{"formula": "AgSc4AlSe8", "sg": "P-42m", "case": "+1.2% uniaxial strain along [100]", "xc": "HSE06", "cell volume per atom [Å^3/atom]": 29.5}
{"formula": "Zn8SeTe7", "sg": "Pmm2", "case": "+3.6% shear strain between [100] and [001]", "xc": "PBEsol", "remark": "doubtful", "extinction coefficient at 193 nm": 2.482}
{"formula": "MoPd3", "sg": "Pm-3m", "xc": "r²SCAN", "DOS near E_F (about ±0.4 eV) [states/eV per atom]": 0.695, "highest spin magnetic moment among all atomic sites [Bohr magnetons]": 1.895}
{"formula": "Al2N4SnZn", "sg": "Pm", "xc": "PET-MAD-S 1.6 (machine-learned potential)", "ΔH_f [eV per atom]": -0.82}